Computed values

Crystal; Symmetry; Theory; Volume per atom [Å³ per atom]
LaPd2Al; Pnma, No. 62; r²SCAN; 20
RbZnAuS2; Cmme, No. 67; r2SCAN+rVV10; 24
Sr2IrAu3Sn4; P-4m2; r²SCAN; 24
CuNb2Se6; C2/m, No. 12; r2SCAN+rVV10; 22
Zr3NiIr2Ga3; P-62m, No. 189; r²SCAN; 17
LaCuMgFeO6; Pc, No. 7; r2SCAN+U; 11
C14H14O4; P21, No. 4; r2SCAN+rVV10; 9
Nd6WO12; R-3, No. 148; r²SCAN; 15